an O vacancy near the interface of amorphous SiO2 on amorphous InGaZnO4 (model 2), 1.8 Å into the amorphous SiO2 from interface 2, at a site bonded to 1 In + 1 Si, Fermi level at the VBM of amorphous InGaZnO4, against O2 molecules | r2SCAN (remark: one site in one model; not converged with the cell's size; not checked against measurements) | formation energy (charge +2) 0.74 eV